Task: estimate the r²SCAN result for trigonal CsTlZrF₆ (P312, trigonal).
Answer: ⟨V_Bader⟩(Cs) 38.7 Å³, ⟨V_Bader⟩(Tl) 32.1 Å³, ⟨V_Bader⟩(Zr) 9.9 Å³ and ⟨V_Bader⟩(F) 18.4 Å³

Q: What does r2SCAN+rVV10 give for trigonal PdZrTe₂ (P3m1, trigonal)?
A: The ⟨V_Bader⟩(Pd) is 20.2 Å³, the ⟨V_Bader⟩(Zr) is 15.0 Å³ and the ⟨V_Bader⟩(Te) is 38.4 Å³.

Task: estimate the r²SCAN result for monoclinic Ni₂Au₂Zn₃ (C2/m, monoclinic).
Answer: ⟨V_Bader⟩(Ni) 12.0 Å³, ⟨V_Bader⟩(Au) 19.0 Å³ and ⟨V_Bader⟩(Zn) 11.4 Å³

Task: estimate the r²SCAN result for orthorhombic Pd₆AuZn₅ (Immm, orthorhombic).
Answer: ⟨V_Bader⟩(Pd) 16.4 Å³, ⟨V_Bader⟩(Au) 18.0 Å³ and ⟨V_Bader⟩(Zn) 11.2 Å³